Calculated properties

[BEEF-vdW] tetragonal NiBaGe (#129), (101) facet, 11.3 Å thick layer (remark: doubtful: it includes the strain energy of another functional's geometry): surface energy per unit area = 0.58 J/m²
[HSE06] MnFe2Co (Pmm2), (110) surface, 7.9 Å film (remark: doubtful: it includes the strain energy of another functional's geometry): surface energy per unit area = 1.93 J/m²
[r²SCAN+SOC] monoclinic Au₅Ta (#12), (100) facet, 17.9 Å thick layer (remark: doubtful: it includes the strain energy of another functional's geometry): surface energy per unit area = 1.05 J/m²
[PBEsol] YNbO4 (P2/c), (010) surface, 10.8 Å film: surface energy per unit area = 1.44 J/m²
[MACE-MPA-0 (machine-learned potential)] orthorhombic Ir₆NbTi₅ (#71), (010) facet, 10.5 Å thick layer: surface energy per unit area = 2.76 J/m²
[r2SCAN] tetragonal Co₂LaP₂ (#129), (100) facet, 6.0 Å thick layer (remark: doubtful): surface energy per unit area = 1.29 J/m²
[r²SCAN+SOC] orthorhombic Ag₂GeSTe₂ (#36), (010) facet, 10.9 Å thick layer (remark: doubtful: it includes the strain energy of another functional's geometry): surface energy per unit area = 0.21 J/m²
[PBEsol] TiAu2Zn2 (Cmcm), (110) surface, 8.2 Å film: surface energy per unit area = 1.52 J/m²
[r2SCAN] tetragonal GaRhRuTa (#119), (100) facet, 6.2 Å thick layer: surface energy per unit area = 2.58 J/m²
[LDA] monoclinic Ge₂STe (#11), (110) facet, 9.9 Å thick layer (remark: doubtful: it includes the strain energy of another functional's geometry): surface energy per unit area = 0.51 J/m²
[r2SCAN] CrIr3 (Pm-3m), (311) surface, 6.8 Å film: surface energy per unit area = 3.18 J/m²
[r2SCAN] orthorhombic Ni₂CaP₄ (#70), (010) facet, 11.5 Å thick layer: surface energy per unit area = 1.08 J/m²
[HSE06] trigonal In₃AuCo (#156), (112̄0) facet, 4.5 Å thick layer (remark: doubtful: it includes the strain energy of another functional's geometry): surface energy per unit area = 0.86 J/m²
[MEAM (force field)] CoPt5 (Cmmm), (010) surface, 5.8 Å film: surface energy per unit area = 2.36 J/m²
[r²SCAN+D3(BJ)-ATM] trigonal Ti₆N₂O (#162), (101̄0) facet, 13.4 Å thick layer: surface energy per unit area = 3.10 J/m²
[LDA] monoclinic Ga₄Ni₂Ca₃ (#12), (010) facet, 6.4 Å thick layer (remark: doubtful: it includes the strain energy of another functional's geometry): surface energy per unit area = 1.14 J/m²